## cesium hexafluorogermanate (Fm-3m)
PBE0 results
formation energy: -2.90 eV per atom